{"formula": "(-111)-oriented monoclinic ZrO2 after surface hydroxylation (4.5 × 10¹⁴ OH/cm² in bridging sites)", "case": "surface Zr atom (bonded to 6 O, and to Cl of the adsorbate; 1.6 Å below the adsorbate-free surface's top heavy atom; one of 2 alike) beside intact adsorbed HfCl4, coverage 0.75 per nm²", "xc": "PBEsol ΔSCF on r2SCAN+rVV10 geometries", "remark": "its lab check passed, but had no case like this; its calibration, in a metal, may not carry over; a bond of the surface opens; less sure for a transition metal in a compound", "E_B(Zr 3d5/2) (adsorbate-free surface E_vac = 0, calibrated to one experimental line) [eV]": 185.90}